We ran DFT-r2SCAN on intermetallic Zr2WNi (No. 123) and found that its plasma frequency is 4.69 eV, its Fermi velocity v_F (rms) is 4.34 ×10⁵ m/s, its bulk resistivity × electron mean free path is 10.3 ×10⁻¹⁶ Ω m², its smallest intraband plasma frequency is 4.30 eV, its max. plasma freq. is 4.87 eV and its ρλ product along the best axis is 9.12 ×10⁻¹⁶ Ω m².
When SrLaCoO4 (Cmcm) is calculated with r2SCAN+U, the absolute value of the nuclear quadrupole coupling constant of lanthanum is 39.2 MHz, the highest La NQR frequency is 8.35 MHz, the main component V_zz of the EFG tensor at Co is -0.94 ×10²¹ V/m², the asymmetry parameter η of the Co EFG tensor is 0.18, the absolute value of the nuclear quadrupole coupling constant of cobalt is 9.52 MHz and the highest Co NQR frequency is 2.03 MHz.